| formula | symmetry | case | method | remark | result |
|---|---|---|---|---|---|
| amorphous InGaZnO4 of low density (4.75 g/cm³) | - | In atom (with a share of the trapped electrons; neighbours O at 2.07, 2.30 and 2.31 Å; nearest metal In at 2.80 Å; 1.41 Å from the defect) at an O vacancy holding one H (charge -1; as H on metal; the missing O was bonded to 2 In and 1 Zn; nearest metals In at 1.4 Å, In at 2.4 Å, Zn at 2.6 Å, Ga at 3.1 Å and In at 3.7 Å) | LAK on r²SCAN geometries | such values missed their lab check, which had only other elements; a learned potential made the glass; metals trap two of the electrons, and in HSE06 such forms are almost never as stable as charge +1 | ¹¹⁵In quadrupole coupling C_Q (eQV_zz/h) -408 MHz; EFG asymmetry parameter η 0.17 |
| a-SiO2 (4.1 OH/nm²) | - | O atom (in C5H13O2Si; bonded to C and Si; accepting an H bond from O; one of 2 alike) of the adsorbed product of the step O-H* + Si(nPr)(OMe)3 → O-Si(nPr)(OMe)2* + MeOH, at a coverage of 0.69/nm² | r²SCAN ΔSCF on r²SCAN+rVV10 geometries | its lab check passed, but had no case like this; one small patch, and a learned potential made the glass; the surface is metastable, as it has a lower form; the product may have lower forms | O 1s core-electron binding energy (CEBE) from the adsorbate-free substrate's vacuum level on a scale anchored to one measured line 538.57 eV; O 1s chemical shift referenced to the substrate's own O 1s line 0.37 eV; O 1s XPS shift due to initial-state effects, measured from the substrate's own peak 0.28 eV; core-hole screening contribution to the O 1s BE shift relative to the substrate signal 0.09 eV |
| AlI_ads → Al_ads + I_ads on the (111) surface of copper | - | - | rev-vdW-DF2 | this method missed its lab check; an earlier saddle may be higher | reaction barrier measured from the adsorbed reactant 0.27 eV; energy of the activated complex relative to the reactant in the gas phase -1.95 eV |
| amorphous WO3 with 4.1 OH/nm² (model of the native oxide on W) | - | reaction C3H9OSi* + H* → C3H10OSi at a full inhibitor layer of (dimethylamino)trimethylsilane (bound by SiMe3(NMe2) + H* → SiC3H9* + C2H7N; 2.7 per nm²), in-plane cell area 1.46 nm² | ωB97M-V//r²SCAN+rVV10 | r2SCAN+rVV10 missed its lab check on layers' densities and losses; one patch of a glass that a learned potential made | overall reaction energy to the desorbed, non-interacting products 2.91 eV |
| OH adsorbed on hydroxylated rutile SnO2(110), with 4.7 terminal OH and 4.7 bridging OH per nm² | - | coverage 0.78 per nm², reacted: OH2 (with H from the surface, unbound) | ωB97M-V//r²SCAN+rVV10 | not checked against measurements; depends on the slab's thickness; other products may be lower | adsorption energy of the reacted state relative to the gas-phase molecule (negative if exothermic) -0.23 eV |
| amorphous Si3N4 with 4.3 NH2 and 4.3 NH per nm² | - | reaction SiH2I2 → SiH2I* + I*, 1.16 nm² cell | rev-vdW-DF2//r²SCAN+rVV10 | r2SCAN+rVV10 missed its lab check on barriers; its edge-sharing tetrahedra may be unusually reactive; one patch of a glass that a learned potential made; the slab has a lower form | energy of the transition state with respect to the separated reactants -0.03 eV |
| amorphous In-Ga-Zn-O (In:Ga:Zn = 2:2:1) | - | O atom (bonded to 2 In, 1 Ga and 1 Zn; 3.18 Å from the defect) at interstitial H (charge +1; as a hydroxyl; nearest metals In at 2.3 Å, Ga at 2.6 Å, In at 2.6 Å, In at 2.7 Å and Ga at 2.9 Å) | LAK on r²SCAN geometries | such values missed their lab check; a learned potential made the glass | ¹⁷O quadrupolar coupling constant C_Q 2.22 MHz |
| Al | Fm-3m | O trapped at a vacancy, O next to 3 Al, including the vacancy's formation, O taken from O2 gas | PBEsol on rescaled r²SCAN geometries | not checked against measurements | heat of solution without zero-point correction -2.80 eV; energy of dissolution (r2SCAN ZPVE included) -2.76 eV |
| SiO2 on the Si3N4 substrate | - | N atom (bonded to 1 H at 1.01 Å and 2 Si at 1.71 to 1.75 Å; 5.1 Å from the defect's centre; 2.9 Å into the amorphous Si3N4 from the interface) at an N vacancy (charge -1; 5.8 Å into the amorphous Si3N4 from the interface) in a stack | r²SCAN ΔSCF on HSE06 geometries | atoms' shifts narrowly missed their lab check; one small model of the interface | N 1s BE shift vs. the same atom without the defect -0.17 eV |
| 2×1-reconstructed clean Si(001) | - | reaction GeH2(g) → GeH2* (addition to dangling bonds; the Ge atom bridges the two sites) at the two atoms of one dimer (bare Ge and bare Ge), in-plane supercell area 2.36 nm² | RPBE//r²SCAN+rVV10 | not checked against measurements | energy change on going from the separated reactants to the product -1.73 eV |
| surface step CCHCHCHCCH2CH2CHO* + O* → CCHCHCHCCH2CH2CO* + OH* on the (111) face of rhodium | - | - | optB88-vdW//rev-vdW-DF2 | the same calculation in rev-vdW-DF2 missed its lab check | barrier height from the separately adsorbed reactants 0.97 eV |
| hexagonal La2O3 | P-3m1 | Ga on La's site next to a vacancy of La, in the lowest form on its migration path | DFT-PBEsol | a rival form or path lies close; not checked against measurements | lowest principal elastic dipole moment at charge -3 and EF = Ev (positive sign: defect expands the lattice) -7.2 eV; second-largest principal value of the elastic dipole tensor Pij at q = -3 with the Fermi level at the valence band edge (positive sign for expansion) -3.1 eV; P1 in the -3 charge state for EF = Ev (elastic dipole principal values ordered P1 ≥ P2 ≥ P3, positive for dilatation of the crystal) 2.9 eV |
| a free-standing (100) film of 6 cation layers cut from polar orthorhombic (Pca21) HfO2 | - | polar axis c, with 1 × (O replaced by 2 Cl) on each face per 25 Å² cell | r²SCAN+rVV10 | not checked against measurements | surface energy per unit area (mean of both faces, relative to the crystal and free HCl and H2O at 0 K) 1.26 J/m^2; formation energy relative to bulk monoclinic P21/c and gas-phase HCl and H2O at 0 K 376.6 meV per cation; parent-crystal ΔE vs. bulk monoclinic (P21/c) 44.8 meV per cation; energy of the exchange reaction between the bare film and HCl, evolving H2O, per O replaced by 2 Cl (negative if exothermic) -1.141 eV; absolute vacuum-level difference between the two surfaces 0.00 eV; ionisation energy minus that of the adsorbate-free film (taken from the bulk valence band edge, mean of both sides) 0.59 eV |
| MoO(OH)* → MoO* + OH* on Mo(321) | - | - | harmonic transition-state theory on rev-vdW-DF2 | this method missed its lab check on barriers | log10 of the rate constant of the forward reaction in s⁻¹ at 200 °C 6.9; log10 of the rate constant of the forward reaction in s⁻¹ at 300 °C 7.9; log10 of the rate constant of the forward reaction in s⁻¹ at 400 °C 8.7; lg(k_rev/s⁻¹) at 300 °C, site-normalised, unit coverages 3.6 |
| pristine Si(100) in the p(2×2) asymmetric-dimer structure | - | band of the umbrella of CH3 bonded to N (mixed with the antisymmetric deformation of CH3 bonded to Si; 2 modes per cell) at the reacting site after the step SiMe3(NMe2) → SiMe3* + NMe2*, 1.2 nm² per periodic cell | DFT-PBEsol | not checked against measurements; the product may have lower forms; rough, from few k-points | integrated IR absorption intensity per cell, summed over both in-plane polarisations 45 km/mol |
| amorphous In-Ga-Zn oxide (In:Ga:Zn = 3:1:2) | - | O atom (bonded to 3 In and 1 Zn; 2.72 Å from the defect) at an O vacancy (charge +2; the missing O was bonded to 1 In and 3 Zn; nearest metals Zn at 2.2 Å, In at 2.3 Å, Zn at 2.5 Å, Zn at 2.5 Å and Zn at 3.4 Å) | HSE06 on r²SCAN geometries | such values missed their lab check; a learned potential made the glass | ¹⁷O quadrupolar coupling constant C_Q -4.44 MHz |
| amorphous gallium-zinc oxide (1:5 Ga:Zn) | - | Ga atom (neighbours O at 1.82, 1.84 and 1.88 Å; H at 1.64 Å; nearest metal Zn at 2.97 Å; 1.64 Å from the defect) at an O vacancy holding one H (charge +1; as H on metal; the missing O was bonded to 1 Ga and 2 Zn; nearest metals Ga at 1.9 Å, Zn at 2.0 Å, Zn at 2.6 Å, Zn at 2.8 Å and Zn at 2.9 Å) | LAK on r²SCAN geometries | such values missed their lab check; a learned potential made the glass; includes a lasting rearrangement of the glass | ⁷¹Ga NMR quadrupolar coupling parameter C_Q 9.6 MHz; EFG asymmetry parameter η 0.38 |
| elementary step cyclo[C(CHCH2)CCHCHCH]* + O* -> cyclo[C(CHCH2)CCCHCH]* + OH* on the Ru(10-15) surface | - | - | optB88-vdW//rev-vdW-DF2 | the same calculation in rev-vdW-DF2 missed its lab check; the barrier may be too low, as DFT didn't follow the whole path | barrier height from the separately adsorbed reactants 1.74 eV |
| the reaction Ta(CO)4* → Ta(CO)3* + CO* on Al-terminated Al3Ta(110) | - | - | harmonic transition-state theory on RPBE//rev-vdW-DF2 | - | log10 of the rate constant of the forward reaction in s⁻¹ at 200 °C 9.1; log10 of the rate constant of the forward reaction in s⁻¹ at 300 °C 9.8; log10 of the rate constant of the forward reaction in s⁻¹ at 400 °C 10.4; lg(k_rev/s⁻¹) at 300 °C, site-normalised, unit coverages 8.4 |
| amorphous In-Ga-Zn oxide (In:Ga:Zn = 1:3:6) | - | O atom (bonded to 1 In, 2 Ga and 1 Zn; 2.89 Å from the defect) at an O vacancy (charge 0; the missing O was bonded to 1 Ga and 2 Zn; nearest metals Zn at 1.6 Å, Ga at 1.6 Å, Zn at 2.2 Å, Zn at 2.6 Å and Ga at 3.3 Å) | DFT-r2SCAN | such values missed their lab check; a learned potential made the glass | ¹⁷O quadrupolar coupling constant C_Q 3.67 MHz; EFG asymmetry parameter η 0.79 |
| isolated system of one neutral zirconium atom and one neutral tellurium atom | - | lowest state identified, negative values mean the tellurium end is negative | scalar-relativistic r²SCAN | - | dipole moment with the atoms 0.8 Å apart -3.53 D; dipole moment with the atoms 0.9 Å apart -3.67 D; dipole moment with the atoms 1 Å apart -3.60 D; dipole moment with the atoms 1.1 Å apart -3.14 D; dipole moment with the atoms 1.2 Å apart 0.01 D; dipole moment with the atoms 1.3 Å apart -0.26 D |
| outward migration of hydrogen at the Si-terminated (112) face of tetragonal MoSi2 | - | the most weakly bound atom of an adsorbed layer of 9.7 H atoms/nm² (8 per cell), with the others left on the surface, from its most stable site 2.15 to 4.3 Å deep to that up to 2.15 Å deep, no tunneling | rev-vdW-DF2 + harmonic transition-state theory | not checked against measurements; a lower minimum on the inner side makes the barrier from there higher | lg(k/s⁻¹) at 200 °C 11.4; lg(k/s⁻¹) at 300 °C 11.8; lg(k/s⁻¹) at 400 °C 12.0 |
| gas-phase dissociative ionization e⁻ + SnMe3(NSi2H6) → SnMe2(NSi2H6) + CH3⁺ + 2 e⁻ | - | - | r²SCAN-D4//ωB97X-D3(BJ) | not checked against measurements | minimum energy thermochemically required for the reaction at 0 K 12.80 eV |
| 4H-carborundum | - | O in an interstitial position complexed with B substituting for C (O_i–B_C), 4H polytype, charge +2, spin 1/2, on the quasi-cubic site of C, about Cs symmetry, nucleus: Si with 4 C at 1.85 to 1.89 Å, 4.46 Å from the atom with the most spin, mean of 2 alike | DFT-HSE06 | - | integrated spin magnetization in the atom's Voronoi volume 0.010 electrons; net s-electron spin within the atom's projector augmented-wave sphere 0.001 electrons; PAW-sphere p spin population of the atom 0.005 electrons; integrated d spin density inside the atomic PAW sphere 0.003 electrons |
| free-standing (100) slab of monoclinic (P21/c) Hf0.5Zr0.5O2 with 6 cation layers | - | Hf and Zr on alternate atomic planes, top and bottom surfaces each with 1 × (2 Cl in place of one O) per 27 Å² cell | one-shot HSE06 on r²SCAN+rVV10 orbitals and geometries | not checked against measurements; the k-mesh can miss a band edge | electron affinity from the bulk CBM, averaged over both surfaces 4.29 eV |
| tetragonal zirconium(IV) oxide | - | Ru in an interstitial position (Ru_i) | DFT-HSE06 | this charge state isn't settled | shortest Ru–O bond length, q = +6 1.88 angstrom; shortest Ru–O bond length, q = +3 1.98 angstrom; shortest Ru–O bond length, q = +2 2.02 angstrom; shortest Ru–O bond length, q = 0 2.02 angstrom |
| the gas-phase ion-pair formation e⁻ + CrO2F2 → CrOF2⁺ + O⁻ + e⁻ | - | - | ωB97M-V//ωB97X-D3(BJ) | not checked against measurements; unsure, as CCSD(T) disagrees; the double hybrid and the other functionals disagree | minimum energy thermochemically required for the reaction at 0 K 13.32 eV |
| TiN(111), with a full layer of O in the places of the next N, and H on one O in three | - | N atom (bonded to 2 H, and to Ti of the surface) of intact adsorbed NH2, coverage 1.08 per nm² | r²SCAN on r²SCAN+rVV10 geometries | an idealized termination; at best metastable, as a reacted form is lower; a bond of the surface opens | ground-state partial charge on N from Bader analysis -1.34 e |
| CH2NC* → CHNC* + H* on the Sc/Si-terminated ScSi(010) surface (lattice constants c < a < b) | - | - | rev-vdW-DF2 | this method missed its lab check | reaction barrier measured from the adsorbed reactant 1.09 eV |
| layer-ordered wurtzite GaN with Sc on 33.3% of cation sites, filling one basal plane after the next adjacent one | - | fully relaxed Ga32Sc16N48 supercell, single-domain | DFT-HSE06 | not checked against measurements | stress-form piezoelectric constant (e33) 0.97 C/m2; stress-form piezoelectric constant (e31) -0.36 C/m2; stress-form piezoelectric constant (e15) -0.35 C/m2; effective piezoelectric stress coefficient e31,f of a clamped film -0.74 C/m2 |
| gas-phase ligand-exchange reaction MoOCl4 + Al(CH3)3 → MoO(CH3)Cl3 + Al(CH3)2Cl | - | - | transition-state theory with Eckart tunneling on PW6B95-D3(BJ)//ωB97X-D3(BJ) | not checked against measurements; overstated, as the saddle lies below the reactants | log₁₀ of the second-order rate constant (cm³ molecule⁻¹ s⁻¹) in the infinite-pressure limit at 100 °C -10.2; log₁₀ of the second-order rate constant (cm³ molecule⁻¹ s⁻¹) in the infinite-pressure limit at 200 °C -11.2; log₁₀ of the second-order rate constant (cm³ molecule⁻¹ s⁻¹) in the infinite-pressure limit at 300 °C -11.9; log₁₀ of the second-order rate constant (cm³ molecule⁻¹ s⁻¹) in the infinite-pressure limit at 400 °C -12.4 |
| WSi2 | I4/mmm | La on Si's site | DFT-r2SCAN | not checked against measurements; may not be converged with the cell's size | defect formation energy of dissolved La, chemical potentials fixed by bulk La and bulk Si 5.87 eV |